Within r²SCAN, RbRh5S8 (C2/m) is found to have a calculated band gap of 0.7 eV. tetragonal Li2BeSiTe4 (I-4, tetragonal) was studied in HSE06, where its calculated band gap equals 2.1 eV.